Q: What does LAK on r2SCAN+rVV10 geometries give for MoS2 (2H polytype, P63/mmc) containing 3.7×10²⁰ F atoms per cm³ on 1% of its S lattice sites (bulk layered material, dopants in the neutral charge state, periodically repeated, pristine-host r2SCAN+rVV10 cell, Cs (m) point symmetry at the dopant site, without SOC) (remark: not checked against measurements; another form is close in energy, and other methods may prefer it)?
A: The doping-induced shift of the lowest sublevel of the split conduction band edge (majority spin) is -0.011 eV, the majority-spin spectral weight of the lowest CBM sublevel is 88 %, the dopant-induced energy shift of the second-lowest level arising from conduction-band-edge splitting in the majority-spin channel is 0.193 eV and the spectral weight of the second-lowest component of the split conduction band edge, spin majority is 8 %.

Q: What does LAK on r2SCAN geometries give for GaSb (F-43m) with C replacing 3.12% of the Ga atoms (5.5×10²⁰ cm⁻³) (ordered neutral dopants, r2SCAN+rVV10 lattice parameters of the pristine host, spin-orbit coupling neglected) (remark: not checked against measurements; the conduction band edge is ill-defined)?
A: The doping-induced shift of the lowest sublevel of the split conduction band edge (majority spin) is -0.929 eV, the majority-spin spectral weight of the lowest CBM sublevel is 27 %, the dopant-induced energy shift of the second-lowest level arising from conduction-band-edge splitting in the majority-spin channel is 0.077 eV and the spectral weight of the second-lowest component of the split conduction band edge, spin majority is 58 %.

Q: What does TASK on r2SCAN+rVV10 geometries give for 2H-MoSe2 (P63/mmc) with Cl on 1% of the Se sites (3.2×10²⁰ cm⁻³) (bulk layered crystal, periodic array of neutral dopants, at the undoped r2SCAN+rVV10 lattice, site symmetry 3m, no spin-orbit coupling) (remark: not checked against measurements; another form is close in energy, and other methods may prefer it; its carriers are neither clearly free nor bound; the conduction band edge is ill-defined)?
A: The doping-induced shift of the lowest sublevel of the split conduction band edge (majority spin) is -0.112 eV, the majority-spin spectral weight of the lowest CBM sublevel is 38 %, the dopant-induced energy shift of the second-lowest level arising from conduction-band-edge splitting in the majority-spin channel is 0.007 eV, the spectral weight of the second-lowest component of the split conduction band edge, spin majority is 48 %, the doping-induced shift of the third-lowest level into which the conduction band edge splits, majority spin is 0.105 eV and the majority-spin spectral weight of the third-lowest split conduction-band-edge level is 11 %.

Task: estimate the TASK on r2SCAN+rVV10 geometries result for HfS2 in space group P-3m1 doped to 6.2×10²⁰ cm⁻³ with N on the S sublattice (2.08% of sites) (ordered uncharged dopants in a bulk layered crystal, r2SCAN+rVV10-optimized lattice of the undoped material, spin-orbit effects ignored) (remark: not checked against measurements).
Answer: energy of the lowest split conduction-band-edge level in the doped crystal relative to the undoped edge -0.051 eV, spectral weight of the lowest CBM-derived level 64 %, shift of the second-lowest split CBM level upon doping 0.358 eV, unfolding weight of the second CBM sublevel in order of increasing energy 20 %, energy shift due to doping of the third-lowest-lying level of the split conduction band bottom 0.547 eV and spectral weight of the third-lowest split conduction-band-edge level 11 %

Q: What does TASK on r2SCAN geometries give for S-substituted GaAlAs2 (P-4m2, 1.56% of As atoms replaced, dopant density 3.4×10²⁰ cm⁻³) (ordered alloy, neutral dopants in a periodic supercell, undoped r2SCAN lattice parameters, without SOC) (remark: not checked against measurements)?
A: The energy of the lowest split conduction-band-edge level in the doped crystal relative to the undoped edge is -0.117 eV, the spectral weight of the lowest CBM-derived level is 39 %, the shift of the second-lowest split CBM level upon doping is -0.030 eV, the unfolding weight of the second CBM sublevel in order of increasing energy is 48 %, the energy shift due to doping of the third-lowest-lying level of the split conduction band bottom is 0.114 eV and the spectral weight of the third-lowest split conduction-band-edge level is 8 %.

Task: estimate the HSE06 on r2SCAN geometries result for beta-Ga2O3 (C2/m) containing 1.6×10²¹ lead atoms per cubic centimeter in place of 4.17% of its gallium atoms (periodic array of neutral dopants, site beside 6 O, at the undoped r2SCAN lattice, site symmetry m, no spin-orbit coupling) (remark: not checked against measurements; another form is close in energy, and other methods may prefer it; the conduction band edge is ill-defined).
Answer: doping-induced shift of the lowest sublevel of the split conduction band edge (majority spin) -1.771 eV, majority-spin spectral weight of the lowest CBM sublevel 36 %, dopant-induced energy shift of the second-lowest level arising from conduction-band-edge splitting in the majority-spin channel 0.560 eV and spectral weight of the second-lowest component of the split conduction band edge, spin majority 62 %

Task: estimate the TASK on r2SCAN geometries result for In-site-doped In2O3 (Ia-3) with [Bi]/([Bi] + [In]) = 3.12% (9.5×10²⁰ cm⁻³) (ordered neutral dopants, site CN = 6 (O neighbors), undoped-host lattice (r2SCAN), site sym. -3, w/o SOC) (remark: not checked against measurements; another form is close in energy, and other methods may prefer it; the conduction band edge is ill-defined).
Answer: energy of the lowest split conduction-band-edge level in the doped crystal relative to the undoped edge -1.746 eV, spectral weight of the lowest CBM-derived level 22 %, shift of the second-lowest split CBM level upon doping 0.319 eV and unfolding weight of the second CBM sublevel in order of increasing energy 77 %

Task: estimate the LAK on r2SCAN geometries result for the Fd-3m germanium host with cadmium impurities at 3.12% occupancy of the Ge site (1.4×10²¹ cm⁻³) (periodic arrangement of neutral dopant atoms, undoped bulk r2SCAN cell dimensions, without spin-orbit coupling, E_CBM evaluated at L) (remark: not checked against measurements).
Answer: energy of the lowest split conduction-band-edge level in the doped crystal relative to the undoped edge 0.073 eV, spectral weight of the lowest CBM-derived level 70 %, shift of the second-lowest split CBM level upon doping 0.447 eV and unfolding weight of the second CBM sublevel in order of increasing energy 14 %

Q: What does r²SCAN give for the F-43m phase of ZnTe with N-for-Te substitution at 6.25% of the Te positions (doping level 1.1×10²¹ cm⁻³) (ordered neutral dopants, r2SCAN+rVV10 lattice parameters of the pristine host, spin-orbit coupling neglected) (remark: not checked against measurements)?
A: The energy of the lowest split conduction-band-edge level in the doped crystal relative to the undoped edge is -0.593 eV, the spectral weight of the lowest CBM-derived level is 74 %, the shift of the second-lowest split CBM level upon doping is 0.960 eV, the unfolding weight of the second CBM sublevel in order of increasing energy is 15 %, the energy shift due to doping of the third-lowest-lying level of the split conduction band bottom is 1.321 eV and the spectral weight of the third-lowest split conduction-band-edge level is 8 %.

Q: What does r²SCAN give for AlSb (F-43m) with Ge on 6.25% of the Al sites (1.1×10²¹ cm⁻³) (periodic array of neutral dopants, at the undoped r2SCAN+rVV10 lattice, no spin-orbit coupling) (remark: not checked against measurements; the conduction band edge is ill-defined)?
A: The dopant-induced shift of the lowest split conduction-band-edge level in the minority spin channel is -0.375 eV, the spectral weight of the lowest minority-spin CBM-derived level is 25 %, the minority-spin CB edge shift (doped − undoped), second-lowest split level is 0.052 eV and the minority-spin spectral weight of the second-lowest CBM sublevel is 73 %.

Task: estimate the HSE06 on r2SCAN geometries result for GaAlAs2 (P-4m2) with S on 3.12% of the As sites (6.8×10²⁰ cm⁻³) (ordered alloy, periodic array of neutral dopants, at the undoped r2SCAN lattice, no spin-orbit coupling) (remark: not checked against measurements).
Answer: energy of the lowest split conduction-band-edge level in the doped crystal relative to the undoped edge -0.264 eV, spectral weight of the lowest CBM-derived level 27 %, shift of the second-lowest split CBM level upon doping -0.048 eV, unfolding weight of the second CBM sublevel in order of increasing energy 49 %, energy shift due to doping of the third-lowest-lying level of the split conduction band bottom 0.012 eV and spectral weight of the third-lowest split conduction-band-edge level 19 %